Calculated properties

Calculations on AuPdV2 (P4/mmm, no. 123) with DFT (PBEsol) yield a lowest Γ-point phonon frequency excluding acoustic modes (imaginary reported as negative) of 59.98 cm-1.
With PET-MAD-S 1.6 (machine-learned potential), we obtain for Ag2BeGeS4 (I-42m, no. 121) a lowest Γ-point phonon frequency excluding acoustic modes (imaginary reported as negative) of 48.63 cm-1.
Calculations on Zn3Cr (I4/mmm, no. 139) with DFT (PBEsol) yield a lowest Γ-point phonon frequency excluding acoustic modes (imaginary reported as negative) of 113.2 cm-1.
With PET-MAD-S 1.6 (machine-learned potential), we obtain for Zr5As4 (P63/mcm) a lowest Γ-point phonon frequency excluding acoustic modes (imaginary reported as negative) of 92.58 cm-1.
Calculations on TiGa12 (Im-3) with PET-OMat-S (machine-learned potential) yield a lowest Γ-point phonon frequency excluding acoustic modes (imaginary reported as negative) of 46.11 cm-1.
Calculations on ordered LiGaSe1.5S0.5 (Fmm2, no. 42) with PET-MAD-S 1.6 (machine-learned potential) yield a lowest Γ-point phonon frequency excluding acoustic modes (imaginary reported as negative) of -136.8 cm-1.
Calculations on Al3In2NSb4 (R3m, no. 160) with MACE-MPA-0 (machine-learned potential) yield a lowest Γ-point phonon frequency excluding acoustic modes (imaginary reported as negative) of -157.1 cm-1.
With PET-OMat-S (machine-learned potential), we obtain for PbSnPd6In4 (C2/m, no. 12) a lowest Γ-point phonon frequency excluding acoustic modes (imaginary reported as negative) of 22.33 cm-1.